a free-standing (101) film of 4 cation layers cut from tetragonal (P42/nmc) ZrO2 (indexed on a 3.6 × 3.6 × 5.2 Å cell, bare) was studied in r2SCAN+rVV10 (remark: not checked against measurements), where its in-plane surface stress τ in the direction of the 7.19 Å cell vector (positive in tension) equals 5.39 N/m, its diagonal component of the surface stress tensor perpendicular to the 7.19 Å lattice vector (tension taken as positive) equals 4.49 N/m and its absolute value of the shear surface stress τ_xy with x parallel to the 7.19 Å lattice vector equals 0.08 N/m.